We ran r2SCAN on In2AlCrSe6 (space group C2/c) and found that its hole mass (along b) is 0.62 m_e, its hole mass (at 4° from a) is 0.67 m_e and its hole mass (at 4° from the normal to the ab plane) is 4.9 m_e. When La3Al4Ge6 (space group P-3m1) is calculated with r2SCAN, the mean interband ε2 from 800 to 2500 nm is 25. When Fe3GaAl (space group R-3m) is calculated with r2SCAN, the colour CIELAB (L*) is 81, the colour CIELAB (a*) is 0.00, the colour CIELAB (b*) is 4 and the colour CIELAB (C*) is 4. When Pd8Al21 (space group I41/a) is calculated with r2SCAN, the energy of formation is -0.56 eV per atom.